First-principles data

* SnPtSe4 (P-3m1), P substituting for Se (next to 3 Pt), 25% P: r2SCAN meta-GGA DOS near EF (about ±0.4 eV) 0.277 states/eV per atom
* CuPt-ordered GaAlAs2 (R3m), (11-20) surface, 10.0 Å film: MACE-MPA-0 (machine-learned potential) surface energy σ 0.62 J m-2